compound & space group & theory & result & lab value \\
\hline
AlAsO$_4$ & I4$_1$/amd, No. 141 & r2SCAN+D4 & mean electronic relative permittivity 3.491; long-wavelength refractive index (mean over directions) 1.868; birefringence (extraordinary less ordinary index) 0.170 & AlAsO4 (trigonal, P3121): refractive index = 1.596 (at 589.6 nm) \\
Sn$_3$GeO$_6$ & R3, No. 146 & HSE & calculated band gap 3.5 eV & - \\